Calculated properties

Formula  Symmetry  System  Functional  Result
Ba-Y-Cu-Sn compound BaYCu₂Sn₂  P3̄m1, No. 164  -  PET-MAD-S 1.6 (machine-learned potential)  ΔEf -0.59 eV per atom
Nb₂MoWS₆Se₂  P1, No. 1  -1% biaxial strain parallel to (001)  r2SCAN+D3(BJ)  mean density of states in a window of roughly ±0.4 eV centred on EF 0.419 states/eV per atom; strain energy per atom 1.824 meV/atom; mean in-plane stress σ∥ (positive = tensile) -1.415 GPa
C₂H₆N₄O₂  P2₁/c, No. 14  -  RS-DDH  calculated energy band gap 5.91 eV
Nb-Ni compound Nb₂Ni  Fmmm, No. 69  -  rVV10  ΔEf -0.11 eV per atom
beta-dichromium nitride  -  at 8 gigapascals  PBEsol+DMFT  largest long-lived d-shell local moment in the paramagnetic state 0.444 μB; max. instantaneous d moment 2.041 μB; mass enhancement m*/m 1.513
Li₂TiBr₆ (lithium titanium bromide)  P3̄1m, No. 162  -  TASK  calculated direct band gap 2.033 eV
Mo-Ir-Co compound Mo₂Ir₃Co₃  Pm, No. 6  [100] axis strained uniaxially by +1%  r2SCAN  mean density of states in a window of roughly ±0.2 eV centred on EF 0.466 states/eV per atom; degree of spin polarisation around EF 15.77 %; largest atomic spin magnetic moment 1.446 μB; strain energy per atom 1.420 meV/atom; uniaxial stress (tension positive) 3.638 GPa
Mg-Pd-Cu compound Mg₂PdCu₃  R3̄m, No. 166  -  EAM (force field)  softest optical mode frequency at q = 0 (negative if unstable) 61.13 1/cm
Nb2Ta3Mo4  P-3m1  -  MACE-MPA-0 (machine-learned potential)  softest optical mode frequency at q = 0 (negative if unstable) 103.0 1/cm
In₇Te₁₀ (indium telluride)  R32, No. 155  at 3 gigapascals  GW (G0W0@r2SCAN)  calculated energy band gap 1.74 eV
Zr-Zn-In-Al compound ZrZnInAl  Pmmm, No. 47  -  r2SCAN  speed of sound (shear waves, polycrystal) 3.191 km s⁻¹; Debye temperature (elastic) 399.3 K
C₁₈H₄Br₄N₄S₄  P1̄, No. 2  -  rVV10  Voigt–Reuss–Hill shear modulus 8.24 GPa; Young's modulus (Voigt–Reuss–Hill average) 21.57 GPa; Voigt-Reuss-Hill Poisson ratio ν_VRH 0.308